Simulation summary

formula & case & functional & remark & only stable charge state within the gap of amorphous HfO$_2$ [e] \\
\hline
a regular Si atom (as a self-trapping site) near the interface of amorphous HfO2 on amorphous SiO2 & 2.9 Å into the amorphous SiO2 from interface 1, at a site bonded to 4 O & TASK & one site in one model; shallow levels aren't counted & 0.00 \\